Compound	Case	Theory	Remark	Conduction band minimum below the vacuum level [eV]
Hf2TiSnS8	sheet, biaxial strain ε_∥ = +3.2%	WC	-	5.83
In5GaSe6	sheet	PBE0@PBE	doubtful	3.85